First-principles data

Calculations on the point defect W_Pb in rock-salt lead monoselenide with DD-RSH-CAM yield a shortest W–Se separation, defect charge +4 of 2.51 Å, a tungsten displacement from the lattice site in the +4 charge state of 0.01 Å, a shortest W–Se separation, defect charge +3 of 2.58 Å, a tungsten displacement from the lattice site in the +3 charge state of 0.01 Å, a shortest W–Se separation, defect charge +2 of 2.61 Å and a tungsten displacement from the lattice site in the +2 charge state of 0.04 Å.